Computed values

Crystal	System	Method	Remark	log₁₀ of the equilibrium fractional surface coverage of the undissociated molecule at 250 °C, reactions excluded
Ru (0001), bare	HfCl4 adsorbed on a full inhibitor layer of pivalic acid (bound by tBuCOOH → C5H9O2* + ½ H2; 3.8 per nm²), 1.57 nm² cell, gas at 10 Pa	transition-state theory on rev-vdW-DF2//r2SCAN+rVV10	not checked against measurements; with estimated vibrations	-9.3